Simulation summary

* CrAu5 (Cmmm), biaxial ε∥ = -0.75%, (001) plane: DFT-LDA DOS near EF (about ±0.4 eV) 0.460 states/eV per atom, highest spin moment of any atom 3.561 μ_B
* Rb2SrCd2S4 (C2/m), -1% biaxial strain in the (001) plane: r2SCAN meta-GGA mean atomic volume 28.6 Å3/atom
* Ta2CrCo (Fm-3m): DFT-LDA mean atomic volume 13.8 Å3/atom
* In3GaSe4 (R3m), uniaxial strain ∥ [11-20]: +1.6%: rVV10 calculated band gap 0.00 eV
* BaGe2Te3 (P-3m1): DFT (PBEsol) (remark: without LO-TO splitting) ω_max(Γ) 160 cm-1
* La2GaAl2Ge (P-6m2), biaxially strained by +1% in the (0001) plane, cell otherwise fixed: HSE06 hybrid DFT (remark: without LO-TO splitting) ω_max(Γ) 339 cm-1
* RbBeCl3 (Cmc2_1): PET-OMat-S (machine-learned potential) mean atomic volume 29.4 Å3/atom
* Si4C3Ge (P-43m), at 16 GPa: MS2 DOS near EF (about ±0.2 eV) 0.147 states/eV per atom
* Al4GeSb2Te (I-42m): HISS+SOC calculated band gap 1.62 eV
* HfZr2SiO8 (I-42m): MS0 calculated band gap 4.61 eV
* Rh3PtGa2 (P2/m): HSE06 hybrid DFT DOS near EF (about ±0.2 eV) 0.475 states/eV per atom
* Au4Mg3In5 (P-43m): DFT (PBEsol) mean atomic volume 22.3 Å3/atom